Calculations on Ag substituting for Si in HfSiO4 (F-43m) (1 in 4) with DFT-PBEsol (remark: doubtful) yield a change in volume per atom of -2.743 %.

Calculations on Ta incorporated on the Re sublattice in cubic ReO<sub>3</sub> (Pm-3m) (x_Ta = 25%) with DFT-PBE (remark: doubtful) yield a change in volume per atom of 2.572 %.